Simulation summary

* anatase TiO2 with 1 Sc for Ti and 1 Cl for O in 8 formula units, lowest arrangement found, stress-free, space group P1, the ideal anatase cell's axes a ≤ b, single domain at 0 K and fixed strain: r2SCAN+rVV10 with PBEsol's Born charges and ε∞ (remark: this method missed its lab check; functionals give different space groups; seems to include a switch that may be irreversible; the cell is polar, so this may be a frozen ferroelectric's response) dielectric constant along b between fields of ±1 MV/cm 108, induced polarisation along the b axis at 1 MV/cm, in the stiffer sense 6.33 μC/cm2, energy stored per unit volume in a 1 MV/cm field along the stiffer of the ±b directions 2.62 J/cm³, field-induced polarization at 1 MV/cm along b in the softer sense 12.69 μC/cm2, stored energy density at 1 MV/cm along the b axis for the softer field polarity 2.76 J/cm³